First-principles data

Calculations on L12 Pt<sub>3</sub>In [Pm-3m] (+0.8% uniaxial strain along [110]) with DFT-r2SCAN yield a ρ of 17.87 g/cm³, a ⟨d<sub>NN</sub>⟩ of 2.838 angstrom, a minimum first-shell distance around Pt of 2.838 angstrom, a maximum first-shell bond length around platinum of 2.865 angstrom and a mean transverse strain ε<sub>trans</sub> of -0.278 %. Experiment gives unstrained Pt3In (yixunite, Pm-3m) a density of 18.33 g/cm³ (given as specific gravity). Calculations on ordered GeS<sub>0.5</sub>Se<sub>1.5</sub> [Pm] with r2SCAN+rVV10 yield a ρ of 5.164 g/cm³, a ⟨d<sub>NN</sub>⟩ of 2.489 angstrom, a lattice constant a of 6.096 angstrom, a lattice parameter b of 3.553 angstrom, a c of 6.149 angstrom and a conventional-cell β of 90.00 °.